Calculated properties

Compound	System	Theory	Remark	Energy of the transition state relative to the gas-phase reactant [eV]
reaction Ru(CH2CHCHCH2)(PhEt)* → Ru(CH2CHCHCH2)* + PhEt* on Ru(10-15) precovered with 1.2 PhEt per nm²	1.69 nm² cell, PhEt: ethylbenzene	r2SCAN+rVV10//rev-vdW-DF2	the same calculation in rev-vdW-DF2 missed its lab check on clean surfaces' barriers; the barrier may be too high, as the path starts above the reactants' lowest state; the saddle has no imaginary mode on a rigid slab	-4.38